r2SCAN+rVV10 gives a single Rh adatom on bare α-Al2O3(0001) (remark: this method missed its lab check on metal adatoms) an atomic adsorption energy with respect to the isolated atom (negative means binding) of -2.107 eV. r2SCAN+rVV10 gives a single Ru adatom on W(110) with Ta in a quarter of its top layer (remark: this method missed its lab check on metal adatoms; the added element's arrangement is assumed) an atomic adsorption energy with respect to the isolated atom (negative means binding) of -6.734 eV. rev-vdW-DF2 predicts that a single Al adatom on uncoated NiAl(110) (remark: the same calculation in r2SCAN+rVV10 missed its lab check on metal adatoms) has an atomic adsorption energy with respect to the isolated atom (negative means binding) of -3.139 eV. rev-vdW-DF2 predicts that a single Si adatom on bare TiN(100) (remark: not checked against measurements) has an atomic adsorption energy with respect to the isolated atom (negative means binding) of -4.047 eV. r2SCAN+rVV10 gives a single Cu adatom on Ta(110) with Ru in a quarter of its top layer (remark: this method missed its lab check on metal adatoms; the added element's arrangement is assumed) an atomic adsorption energy with respect to the isolated atom (negative means binding) of -3.945 eV. r2SCAN+rVV10 gives a single Ir adatom on uncoated GaN(101̄0) (remark: this method missed its lab check on metal adatoms) an atomic adsorption energy with respect to the isolated atom (negative means binding) of -3.779 eV. PBEsol gives a single F adatom on bare Si(100), with buckled dimers (p(2×2)) (remark: not checked against measurements) an atomic adsorption energy with respect to the isolated atom (negative means binding) of -5.737 eV. PBEsol gives a single adatom of Mo on the Cu(100) substrate capped with one pseudomorphic Co layer (remark: the same calculation in r2SCAN+rVV10 missed its lab check on metal adatoms; the adatom is metastable, as it's lower once it enters or rearranges the surface; the added element's arrangement is assumed) an atomic adsorption energy with respect to the isolated atom (negative means binding) of -6.040 eV.